Relaxed structures from a DFT study of the Ga vacancy at the Sb core of the 30° Shockley partial in GaSb (F-43m)

They can include metastable forms and reference structures, such as a clean host or a free molecule. Learned potentials proposed many of the starting structures, and made any amorphous part.

The defect in the dipole's cell (Ga287Sb288, charge -3), relaxed in r2SCAN:
575
Lattice="23.1983 -21.2788 1.0439 21.9976 21.2788 -0.9209 0 0 17.3492" pbc="T T T"
Sb 13.512 10.173 -0.385
Ga 31.076 11.088 -0.316
Sb 18.6 6.636 -0.196
Sb 26.129 6.628 -0.164
Ga 21.108 7.511 -0.163
Ga 28.624 7.515 -0.223
Sb 21.082 10.164 -0.176
Sb 28.594 10.164 -0.227
Ga 23.587 11.046 -0.171
Ga 16.035 11.051 -0.247
Sb 16.068 13.717 -0.219
Ga 26.088 14.591 -0.163
Sb 23.705 3.086 -0.078
Ga 18.657 3.981 -0.126
Ga 26.197 3.976 -0.106
Sb 23.59 13.697 -0.133
Ga 18.592 14.596 -0.144
Sb 26.118 17.23 -0.087
Sb 18.661 17.254 -0.056
Ga 16.456 0.447 0.038
Ga 21.188 18.153 -0.026
Sb 14.023 -0.47 0.125
Ga 23.821 0.433 0.051
Ga 14.01 -3.126 0.286
Ga 29.062 -3.095 0.265
Sb 31.691 -7.507 0.436
Sb 34.225 -3.875 0.433
Ga 11.601 -6.78 0.496
Ga 34.207 -6.563 0.536
Sb 11.598 -4.171 0.524
Sb 9.077 -7.565 0.641
Ga 6.583 -3.08 0.727
Ga 36.773 -3.034 0.929
Ga 4.352 0.388 1.039
Sb 6.801 -0.491 1.141
Sb 44.605 -0.461 1.185
Ga 42.133 0.443 1.247
Sb 4.63 3.058 1.339
Sb 36.935 -0.388 1.406
Sb 7.207 6.56 1.53
Ga 7.226 3.852 1.569
Ga 37.321 4.06 1.622
Sb 37.358 6.699 1.656
Ga 9.716 7.483 1.71
Sb 34.834 3.224 1.824
Ga 32.362 7.577 1.797
Sb 32.341 10.214 1.823
Ga 12.251 11.095 1.756
Sb 10.143 -0.465 1.917
Sb 12.339 3.013 1.877
Ga 14.821 3.963 1.949
Sb 14.805 6.63 1.867
Sb 29.888 6.642 1.936
Sb 17.308 10.176 1.936
Ga 27.342 11.058 1.949
Ga 29.946 3.987 2.004
Sb 22.371 6.627 2.016
Ga 17.316 7.514 1.956
Ga 24.872 7.511 2.006
Sb 24.844 10.163 1.994
Ga 19.822 11.055 1.989
Sb 19.841 13.713 2.028
Sb 27.344 13.703 1.983
Ga 22.352 14.602 2.046
Sb 32.518 -0.433 2.13
Sb 19.934 3.092 2.067
Sb 27.462 3.092 2.065
Ga 22.434 3.972 2.078
Sb 22.412 17.256 2.134
Ga 24.922 18.166 2.114
Sb 25.127 -0.453 2.21
Ga 12.617 0.343 2.201
Ga 20.08 0.441 2.24
Ga 27.618 0.437 2.167
Sb 17.595 -0.444 2.281
Sb 20.277 -18.169 2.386
Ga 22.79 -17.28 2.361
Sb 22.849 -14.62 2.437
Ga 22.83 -6.643 2.442
Sb 22.765 -3.988 2.369
Ga 17.734 -3.098 2.389
Ga 25.267 -3.106 2.375
Ga 17.856 -13.707 2.496
Ga 25.369 -13.746 2.46
Sb 17.856 -11.057 2.519
Sb 25.378 -11.081 2.481
Ga 20.356 -10.178 2.475
Ga 27.893 -10.196 2.531
Sb 20.328 -7.524 2.454
Sb 27.878 -7.533 2.497
Ga 15.303 -6.644 2.529
Sb 15.252 -3.993 2.47
Sb 30.35 -3.979 2.478
Ga 32.86 -3.052 2.53
Ga 30.393 -6.641 2.578
Ga 10.278 -3.056 2.56
Sb 32.942 -11.108 2.69
Ga 12.847 -10.199 2.657
Sb 12.823 -7.56 2.685
Sb 35.475 -7.501 2.74
Ga 34.81 0.71 2.657
Ga 7.831 -6.647 2.821
Sb 7.815 -4.022 2.871
Ga 38.008 -6.652 2.982
Sb 38.066 -3.99 3.07
Ga 40.617 -3.125 3.166
Sb 3.092 -0.453 3.223
Ga 0.621 0.439 3.283
Sb 40.892 -0.47 3.4
Ga 38.427 0.396 3.502
Sb 8.475 2.77 3.686
Sb 38.545 3.089 3.733
Ga 36.115 7.569 3.844
Ga 10.883 3.889 3.924
Sb 11.012 6.582 3.9
Ga 33.628 4.177 3.985
Sb 33.592 6.784 3.977
Ga 13.51 7.513 4.007
Sb 13.523 10.192 3.953
Ga 31.094 11.078 4.017
Sb 18.591 6.628 4.141
Ga 28.634 7.529 4.11
Sb 28.6 10.177 4.106
Ga 16.039 11.071 4.091
Sb 16.063 13.736 4.124
Sb 16.132 3.091 4.158
Sb 31.209 3.096 4.156
Ga 18.644 3.968 4.214
Ga 26.2 3.975 4.229
Sb 26.141 6.63 4.17
Ga 21.1 7.509 4.175
Sb 21.084 10.166 4.16
Ga 23.59 11.056 4.165
Sb 23.607 13.71 4.2
Ga 18.586 14.604 4.2
Ga 26.11 14.615 4.164
Sb 26.179 17.263 4.243
Ga 31.275 0.414 4.309
Sb 23.709 3.089 4.255
Sb 18.645 17.261 4.296
Ga 21.168 18.155 4.315
Sb 28.805 -0.453 4.391
Sb 21.387 -0.45 4.393
Ga 16.25 0.442 4.415
Ga 23.872 0.437 4.371
Sb 24.028 -18.173 4.519
Ga 26.572 -17.309 4.544
Ga 21.5 -3.103 4.527
Sb 13.752 -0.47 4.501
Ga 19.033 -17.275 4.572
Sb 19.093 -14.616 4.644
Sb 26.62 -14.637 4.626
Ga 21.598 -13.732 4.612
Sb 21.606 -11.072 4.641
Ga 24.115 -10.192 4.643
Sb 24.09 -7.533 4.62
Ga 19.072 -6.641 4.623
Sb 19.009 -3.989 4.554
Sb 26.541 -3.997 4.568
Ga 13.972 -3.112 4.633
Ga 29.047 -3.099 4.609
Ga 29.146 -13.744 4.696
Sb 29.162 -11.073 4.712
Ga 16.607 -10.174 4.697
Sb 16.578 -7.526 4.681
Ga 26.601 -6.654 4.65
Sb 14.119 -11.077 4.789
Ga 31.686 -10.185 4.831
Sb 31.698 -7.504 4.772
Ga 11.526 -6.594 4.825
Sb 11.469 -3.924 4.796
Sb 34.245 -3.877 4.768
Ga 34.217 -6.564 4.869
Sb 9.065 -7.558 4.964
Sb 7.029 -0.326 4.958
Ga 6.649 -2.972 5.083
Ga 36.817 -3.078 5.244
Ga 34.9 0.704 5.17
Ga 4.526 0.406 5.357
Sb 44.524 -0.456 5.549
Ga 42.048 0.445 5.633
Sb 37.182 -0.458 5.688
Sb 4.652 3.095 5.656
Ga 7.22 4.002 5.655
Sb 7.197 6.659 5.839
Ga 37.349 4.064 5.917
Sb 37.369 6.701 5.988
Ga 9.729 7.501 6.021
Sb 34.877 3.202 6.073
Ga 12.255 11.104 6.092
Sb 12.299 3.037 6.169
Sb 14.793 6.616 6.205
Ga 32.356 7.585 6.18
Sb 32.34 10.22 6.179
Ga 14.817 3.942 6.295
Ga 29.938 3.991 6.303
Sb 22.374 6.627 6.349
Sb 29.882 6.645 6.273
Ga 17.309 7.504 6.294
Ga 24.875 7.51 6.337
Sb 17.306 10.169 6.268
Sb 24.843 10.162 6.328
Ga 19.822 11.049 6.325
Ga 27.342 11.049 6.287
Sb 27.33 13.696 6.321
Sb 32.746 -0.375 6.41
Sb 19.94 3.091 6.399
Sb 27.455 3.091 6.405
Ga 22.439 3.972 6.413
Sb 19.846 13.707 6.361
Ga 22.357 14.6 6.376
Ga 24.928 18.164 6.418
Sb 17.627 -0.453 6.543
Ga 20.107 0.44 6.533
Ga 27.57 0.437 6.549
Sb 22.417 17.255 6.46
Sb 25.093 -0.457 6.575
Sb 20.26 -18.167 6.727
Ga 22.778 -17.278 6.693
Sb 22.763 -3.991 6.711
Ga 17.739 -3.104 6.71
Ga 25.264 -3.11 6.716
Ga 12.525 0.424 6.729
Sb 22.843 -14.617 6.774
Ga 17.864 -13.704 6.826
Ga 25.362 -13.735 6.786
Sb 25.378 -11.072 6.816
Ga 20.359 -10.178 6.814
Sb 20.327 -7.524 6.796
Sb 27.888 -7.522 6.834
Ga 22.829 -6.646 6.783
Sb 15.258 -4.007 6.781
Sb 30.374 -3.957 6.809
Sb 17.859 -11.055 6.857
Ga 27.896 -10.187 6.868
Sb 12.824 -7.559 6.933
Ga 15.312 -6.656 6.852
Ga 30.407 -6.624 6.911
Ga 32.889 -3.012 6.851
Sb 32.948 -11.095 7.03
Ga 12.846 -10.199 6.951
Sb 35.472 -7.494 7.084
Ga 10.292 -3.222 7.106
Ga 7.818 -6.679 7.153
Sb 7.795 -4.043 7.206
Ga 38.001 -6.644 7.334
Sb 38.046 -3.98 7.439
Ga 7.818 0.454 7.393
Ga 40.592 -3.112 7.518
Sb 3.115 -0.446 7.469
Ga 0.646 0.45 7.566
Sb 10.228 -0.631 7.728
Sb 40.77 -0.448 7.795
Ga 38.285 0.486 7.941
Sb 8.374 3.065 7.905
Sb 38.517 3.146 8.085
Sb 10.979 6.566 8.237
Ga 36.113 7.574 8.176
Ga 10.948 3.866 8.269
Ga 33.644 4.013 8.295
Sb 33.629 6.669 8.3
Ga 13.496 7.492 8.343
Sb 13.513 10.176 8.288
Sb 28.594 10.162 8.444
Ga 16.036 11.052 8.426
Ga 31.075 11.084 8.353
Sb 16.161 3.086 8.493
Sb 31.176 3.124 8.482
Ga 18.66 3.98 8.548
Sb 18.601 6.636 8.477
Sb 26.129 6.627 8.509
Ga 21.11 7.513 8.512
Ga 28.625 7.512 8.45
Sb 21.086 10.169 8.498
Ga 23.593 11.053 8.502
Sb 16.068 13.718 8.456
Sb 23.597 13.708 8.54
Ga 18.592 14.597 8.53
Ga 26.098 14.601 8.504
Ga 31.403 0.481 8.553
Sb 23.705 3.085 8.595
Ga 26.198 3.975 8.567
Sb 18.658 17.255 8.62
Sb 26.124 17.253 8.58
Ga 21.184 18.154 8.645
Sb 21.335 -0.452 8.74
Sb 28.911 -0.445 8.687
Ga 16.437 0.444 8.719
Ga 23.822 0.431 8.724
Sb 24.03 -18.164 8.846
Ga 26.566 -17.28 8.844
Sb 13.991 -0.478 8.792
Ga 19.029 -17.27 8.917
Sb 18.996 -3.988 8.891
Sb 26.553 -3.988 8.903
Ga 21.489 -3.105 8.864
Ga 29.063 -3.096 8.94
Sb 19.088 -14.611 8.985
Sb 26.614 -14.616 8.957
Ga 21.596 -13.731 8.951
Ga 29.139 -13.732 9.035
Sb 21.61 -11.071 8.979
Ga 16.597 -10.182 9.034
Ga 24.12 -10.19 8.982
Sb 16.565 -7.532 9.02
Sb 24.099 -7.53 8.957
Ga 19.06 -6.643 8.961
Ga 26.61 -6.647 8.987
Ga 14.021 -3.139 8.961
Sb 14.096 -11.056 9.12
Sb 29.159 -11.064 9.057
Sb 31.691 -7.5 9.114
Sb 34.225 -3.873 9.109
Ga 31.684 -10.18 9.169
Ga 11.605 -6.808 9.16
Ga 34.208 -6.56 9.212
Sb 11.608 -4.197 9.151
Sb 9.073 -7.565 9.296
Ga 6.618 -3.118 9.422
Ga 36.772 -3.032 9.603
Sb 6.657 -0.444 9.6
Ga 4.215 0.462 9.724
Sb 44.596 -0.458 9.855
Ga 42.124 0.445 9.922
Sb 4.576 3.109 9.994
Sb 36.934 -0.386 10.079
Ga 7.142 3.967 10.072
Sb 7.182 6.636 10.178
Ga 37.322 4.061 10.296
Sb 37.358 6.7 10.33
Ga 9.718 7.487 10.371
Ga 12.252 11.093 10.43
Sb 12.35 3.041 10.507
Sb 34.835 3.225 10.499
Sb 14.804 6.63 10.538
Ga 32.364 7.571 10.467
Sb 32.343 10.208 10.49
Ga 14.854 3.966 10.624
Sb 29.889 6.639 10.609
Ga 17.32 7.513 10.631
Sb 17.307 10.174 10.609
Ga 27.343 11.046 10.622
Sb 10.347 -0.667 10.66
Sb 19.938 3.091 10.74
Sb 27.462 3.091 10.739
Ga 29.947 3.985 10.678
Sb 22.372 6.626 10.689
Ga 24.874 7.509 10.679
Sb 24.844 10.161 10.667
Ga 19.823 11.053 10.664
Sb 19.84 13.712 10.703
Sb 27.335 13.694 10.654
Ga 22.353 14.599 10.721
Sb 32.518 -0.432 10.806
Ga 27.621 0.437 10.84
Ga 22.438 3.972 10.751
Sb 22.404 17.254 10.808
Ga 24.917 18.15 10.783
Sb 17.603 -0.45 10.947
Sb 25.131 -0.455 10.882
Ga 12.722 0.429 10.918
Ga 20.088 0.44 10.908
Ga 22.784 -17.275 11.029
Sb 22.767 -3.991 11.042
Ga 25.269 -3.109 11.05
Sb 20.272 -18.167 11.06
Sb 22.844 -14.617 11.112
Ga 25.361 -13.737 11.129
Ga 20.358 -10.18 11.149
Sb 20.33 -7.526 11.127
Ga 22.832 -6.646 11.116
Sb 15.264 -4.005 11.139
Ga 17.745 -3.104 11.06
Ga 17.858 -13.709 11.169
Sb 17.857 -11.059 11.192
Sb 25.375 -11.075 11.158
Ga 27.89 -10.189 11.213
Sb 27.876 -7.528 11.179
Ga 15.313 -6.657 11.199
Sb 30.35 -3.977 11.154
Ga 32.86 -3.05 11.205
Ga 12.852 -10.213 11.325
Sb 12.833 -7.575 11.35
Ga 30.392 -6.639 11.256
Ga 10.332 -3.255 11.271
Ga 34.809 0.711 11.333
Sb 32.94 -11.105 11.367
Sb 35.473 -7.502 11.416
Ga 7.832 -6.703 11.492
Sb 7.835 -4.066 11.544
Ga 38.006 -6.654 11.657
Sb 38.061 -3.991 11.745
Ga 8.091 0.438 11.681
Ga 40.611 -3.126 11.841
Sb 3.045 -0.462 11.899
Ga 0.576 0.446 11.965
Sb 40.886 -0.47 12.075
Ga 38.422 0.397 12.177
Sb 8.43 3.053 12.245
Sb 38.544 3.09 12.409
Ga 36.115 7.568 12.519
Ga 10.999 3.864 12.615
Sb 10.991 6.563 12.577
Sb 13.512 10.174 12.628
Ga 33.628 4.178 12.659
Sb 33.591 6.785 12.651
Ga 13.507 7.491 12.684
Ga 31.098 11.059 12.687
Sb 16.145 3.088 12.837
Sb 31.209 3.097 12.831
Sb 18.594 6.628 12.817
Sb 26.141 6.627 12.844
Ga 28.635 7.524 12.784
Sb 21.085 10.166 12.834
Sb 28.6 10.172 12.781
Ga 16.033 11.058 12.766
Ga 23.593 11.052 12.841
Sb 16.056 13.726 12.798
Ga 26.113 14.598 12.845
Sb 23.711 3.088 12.93
Ga 18.656 3.97 12.889
Ga 26.201 3.973 12.903
Ga 21.104 7.509 12.85
Sb 23.605 13.708 12.876
Ga 18.581 14.596 12.875
Sb 26.159 17.251 12.921
Ga 23.878 0.437 13.042
Ga 31.274 0.415 12.985
Sb 18.636 17.254 12.969
Ga 21.158 18.15 12.991
Sb 21.395 -0.451 13.061
Sb 28.804 -0.452 13.066
Ga 16.288 0.44 13.088
Sb 24.01 -18.168 13.196
Ga 26.545 -17.283 13.223
Sb 19.013 -3.992 13.229
Sb 26.54 -3.997 13.245
Ga 21.504 -3.104 13.2
Sb 13.793 -0.478 13.195
Ga 19.033 -17.274 13.25
Sb 19.092 -14.615 13.321
Sb 26.606 -14.62 13.306
Ga 21.597 -13.732 13.291
Sb 21.605 -11.071 13.318
Ga 24.115 -10.193 13.324
Sb 24.09 -7.533 13.298
Ga 26.6 -6.654 13.332
Ga 19.075 -6.644 13.297
Ga 14.002 -3.127 13.306
Ga 29.046 -3.098 13.285
Ga 29.135 -13.747 13.388
Sb 29.16 -11.075 13.396
Ga 16.608 -10.178 13.371
Sb 16.582 -7.531 13.356
Sb 31.696 -7.507 13.449
Sb 34.243 -3.879 13.443
Sb 14.119 -11.078 13.465
Ga 31.684 -10.189 13.511
Ga 11.551 -6.649 13.506
Ga 34.215 -6.567 13.546
Sb 11.518 -3.987 13.515
Sb 9.076 -7.578 13.641
Ga 6.676 -3.145 13.772
Ga 34.898 0.705 13.846
Ga 36.814 -3.078 13.92
Sb 6.914 -0.487 13.902
Ga 4.418 0.425 14.023
Sb 44.507 -0.462 14.234
Ga 42.035 0.446 14.31
Sb 4.611 3.088 14.333
Sb 37.181 -0.459 14.364
Ga 7.169 3.934 14.448
Sb 7.197 6.612 14.514
Ga 37.348 4.065 14.594
Sb 34.876 3.203 14.748
Sb 37.367 6.703 14.666
Ga 9.726 7.476 14.719
Ga 12.25 11.092 14.77
Sb 12.316 3.021 14.879
Sb 14.793 6.614 14.885
Sb 29.881 6.646 14.95
Ga 32.356 7.585 14.855
Sb 17.304 10.166 14.944
Sb 32.34 10.219 14.858
Ga 14.833 3.944 14.973
Ga 29.937 3.991 14.978
Sb 22.375 6.626 15.024
Ga 17.31 7.503 14.97
Ga 24.875 7.507 15.011
Sb 24.842 10.158 15.004
Ga 19.821 11.046 15
Ga 27.341 11.042 14.963
Sb 19.843 13.704 15.035
Sb 27.33 13.686 15.003
Sb 32.745 -0.375 15.085
Sb 19.943 3.092 15.077
Sb 27.455 3.092 15.081
Ga 22.441 3.972 15.088
Ga 22.355 14.596 15.054
Sb 22.411 17.25 15.131
Ga 24.923 18.152 15.113
Sb 17.649 -0.453 15.218
Ga 20.123 0.442 15.202
Ga 27.569 0.438 15.225
Sb 25.091 -0.455 15.251
Sb 20.259 -18.167 15.406
Ga 22.778 -17.278 15.384
Sb 22.762 -3.99 15.387
Ga 17.746 -3.106 15.386
Ga 25.262 -3.107 15.391
Ga 12.56 0.403 15.409
Sb 22.841 -14.618 15.455
Ga 17.863 -13.704 15.504
Ga 25.36 -13.738 15.481
Sb 17.857 -11.054 15.534
Sb 25.379 -11.074 15.497
Ga 20.357 -10.177 15.491
Sb 20.325 -7.523 15.474
Sb 27.889 -7.529 15.514
Ga 15.317 -6.658 15.526
Ga 22.827 -6.645 15.46
Sb 15.267 -4.008 15.468
Sb 30.373 -3.957 15.484
Ga 32.888 -3.012 15.526
Ga 12.848 -10.206 15.633
Ga 27.899 -10.197 15.558
Sb 12.833 -7.568 15.631
Ga 30.405 -6.625 15.588
Sb 32.942 -11.114 15.705
Sb 35.468 -7.503 15.758
Ga 7.828 -6.717 15.834
Ga 10.31 -3.252 15.793
Sb 7.82 -4.094 15.925
Ga 37.998 -6.65 16.009
Sb 38.043 -3.985 16.113
Ga 40.589 -3.115 16.194
Sb 3.118 -0.464 16.175
Ga 0.651 0.441 16.241
Ga 7.882 0.389 16.253
Sb 10.299 -0.672 16.375
Sb 40.767 -0.451 16.474
Ga 38.284 0.486 16.617
Sb 8.39 3.02 16.645
Sb 38.516 3.145 16.76
Sb 10.98 6.549 16.927
Ga 36.112 7.575 16.855
Ga 10.97 3.844 16.993
Ga 33.642 4.015 16.971
Sb 33.627 6.672 16.978
Ga 13.493 7.489 17.025
Ga 31.402 0.481 17.228
Sb 16.159 3.088 17.178
Sb 31.175 3.125 17.157
Sb 21.332 -0.449 17.419
Sb 28.909 -0.444 17.363
Sb 24.038 -18.174 17.53
Ga 21.488 -3.102 17.54
Ga 19.029 -17.27 17.596
Ga 26.58 -17.305 17.579
Sb 26.623 -14.637 17.64
Ga 21.595 -13.731 17.631
Sb 24.098 -7.53 17.633
Ga 19.057 -6.639 17.638
Sb 18.994 -3.985 17.572
Sb 26.551 -3.987 17.578
Sb 19.087 -14.611 17.662
Ga 29.16 -13.785 17.746
Sb 21.609 -11.071 17.655
Sb 29.168 -11.1 17.735
Ga 16.594 -10.178 17.712
Ga 24.118 -10.19 17.661
Sb 16.561 -7.527 17.701
Ga 26.608 -6.646 17.661
Sb 14.094 -11.055 17.804
Ga 31.682 -10.189 17.846
